{"formula": "TiMoTe4", "sg": "P-6m2", "case": "Te-site Sb (next to 3 Mo), doped with 25% antimony and biaxially strained by +1.5% in the (0001) plane", "xc": "rev-vdW-DF2", "N(E) within ~0.4 eV of EF [states/eV per atom]": 0.840}
{"formula": "WHfO4", "sg": "Pmmm", "xc": "GGA-PBEsol", "N(E) within ~0.4 eV of EF [states/eV per atom]": 0.479}